First-principles data

1. GaNiTa in P-62m, #189: SevenNet-l3i5 (machine-learned potential) (remark: doubtful: it relaxed to a cell whose proportions differ from the given one's by over 8%) compression modulus 187 GPa
2. AlGa2N3Ti6 in C2/c, #15: PET-OMat-S (machine-learned potential) compression modulus 138 GPa
3. O8P2Pd3 in P-1, #2: GGA-PBEsol compression modulus 53 GPa
4. Co4IrPd3 in Immm, #71: MACE-MPA-0 (machine-learned potential) compression modulus 198 GPa
5. Al2CoIr2MoTi2 in P-4m2, #115: r²SCAN (remark: doubtful) compression modulus 205 GPa
6. Nb3W2 in I4/mmm: r²SCAN compression modulus 224 GPa
7. Lu3N2Sn2Ti in P3m1, #156: GGA-PBEsol compression modulus 120 GPa
8. N6Ta5V3 in C2/m, #12: GGA-PBEsol compression modulus 314 GPa
9. Ge6Ni6V in P6/mmm, #191: MACE-MPA-0 (machine-learned potential) compression modulus 149 GPa
10. AlNb2Ru5 in Pmmm, #47: PET-OMat-S (machine-learned potential) compression modulus 230 GPa
11. CrO4Sb in Cmmm, #65: GGA-PBEsol compression modulus 217 GPa
12. ScAu in Pm-3m: r²SCAN compression modulus 117 GPa
13. In7Pd2Y3 in R-3m, #166: MACE-MPA-0 (machine-learned potential) compression modulus 64 GPa
14. Mn6FeGaO2 in Fm-3m: r²SCAN compression modulus 73 GPa
15. SiTaTi in I4/mmm, #139: PET-OMAD-S (machine-learned potential) compression modulus 154 GPa
16. TiWRu2Si4 in P2/m: PET-OMat-S (machine-learned potential) compression modulus 184 GPa